When a (11-20)-oriented WLa2O6 surface in R-3, no. 148 (thickness t = 12.8 Å) is calculated with r²SCAN, the electron affinity is 2.74 eV.
When a (001)-oriented rock-salt aluminum nitride surface (thickness t = 22.2 Å) is calculated with GGA-PBE, the electron affinity is 1.35 eV. Measurements on AlN (P63mc) find an electron affinity of 1.9 eV.
We ran GGA-PBEsol on a (0001)-oriented ilmenite-type zinc metatitanate surface (thickness t = 9.2 Å) and found that its electron affinity is 3.30 eV.
We ran GGA-PBE on a (100)-oriented rutile-type zirconium dioxide surface in P4_2/mnm, no. 136 (thickness t = 4.9 Å) and found that its electron affinity is 3.33 eV. In experiments on ZrO2 (phase not stated), the electron affinity is 2.4 eV.
When a (11-20)-oriented ordered In0.5Al0.5As0.5Sb0.5 surface in P3m1, no. 156 (thickness t = 6.5 Å) is calculated with LDA, the electron affinity is 4.47 eV.
When a two-dimensional (2D) nanosheet of GeSb2SeTe3 in R3m, no. 160 (1-layer) is calculated with rev-vdW-DF2 (remark: doubtful), the electron affinity is 4.47 eV.
We ran revPBE+D3(BJ) on a (11-20)-oriented zinc silicon nitride surface in R-3m, no. 166 (thickness t = 7.1 Å) (remark: doubtful: the cell's symmetry or starting geometry may have kept it from a lower structure) and found that its electron affinity is 3.89 eV.
When a (010)-oriented AlIn2PAs2 surface in Cm, no. 8 (thickness t = 4.1 Å) is calculated with HSE06, the electron affinity is 3.37 eV.
We ran HSE06@PBE on a two-dimensional (2D) nanosheet of rhombohedral boron nitride (1-layer) and found that its electron affinity is 0.99 eV. As measured, BN (cubic, F-43m) has an electron affinity of -0.3 eV.
When a (11-20)-oriented aluminum oxide surface in R-3, no. 148 (thickness t = 7.3 Å) is calculated with PBE+D3(BJ), the electron affinity is 3.71 eV. Measurements on Al2O3 (amorphous) find an electron affinity of 3 eV.
We ran AM05 on a Cu-on-Zn substitution in a sheet of ordered Mg0.5Zn0.5Cl2 (x_Cu = 16.7%) and found that its electron affinity is 6.97 eV.
We ran r2SCAN+D4 on the (10-10) surface of Al5GaN6 in P31m (14.1 Å film) and found that its electron affinity is 2.52 eV.